Simulation summary

When a (110)-oriented surface of Fe-Zn compound Fe8Zn in I4/mmm, No. 139 (11.9 Å thin film) is calculated with HISS, the work function Φ is 4.24 eV.

When the (100) surface of BaPtSi3 in I4mm (11.0 Å film) is calculated with HISS, the work function Φ is 3.65 eV.

When a (10-10)-oriented surface of MgLaPd2Ge2 (magnesium lanthanum palladium germanide) in P-3m1, No. 164 (7.5 Å thin film) is calculated with v2-sregTM, the work function Φ is 4.52 eV.

When a (10-11)-oriented surface of MgFe6Ge6 (magnesium iron germanide) in P6/mmm, No. 191 (7.5 Å thin film) is calculated with r2SCAN (remark: doubtful), the work function Φ is 4.45 eV.

We ran PBEsol on a (110)-oriented surface of Mg-Ir-Cu compound Mg3IrCu in Cmcm, No. 63 (8.6 Å thin film) and found that its work function Φ is 3.47 eV.

We ran PBEsol on a (11-20)-oriented surface of Ti6GaC (titanium gallium carbide) in R-3, No. 148 (7.7 Å thin film) and found that its work function Φ is 3.61 eV.

We ran HISS on a (101)-oriented surface of Mg-Pt compound Mg5Pt3 in I4/mcm, No. 140 (9.4 Å thin film) and found that its work function Φ is 3.65 eV.

We ran r2SCAN on a thin film exposing the (110) face of Ti-W-Ir compound Ti3WIr2 (slab thickness ca. 9 Å, Miller indices {110} in the underlying cubic lattice, Ni substitution at the outermost Ir positions) and found that its work function Φ is 4.33 eV.

We ran r2SCAN on a (10-10)-oriented surface of Hf6Sn2Ge (hafnium tin germanide) in P-62m, No. 189 (6.5 Å thin film) and found that its work function Φ is 4.13 eV.

We ran mBEEF on a (10-11)-oriented surface of La-In-Ga compound La4InGa2 in R-3m, No. 166 (4.5 Å thin film) and found that its work function Φ is 2.35 eV.

We ran LDA on the (110) surface of TiNb2Mo in Fm-3m (4.5 Å film) and found that its work function Φ is 4.57 eV.

We ran PBEsol on a (10-10)-oriented surface of Ni2Zn2Ge (nickel zinc germanide) in P-3m1, No. 164 (10.2 Å thin film) and found that its work function Φ is 4.44 eV.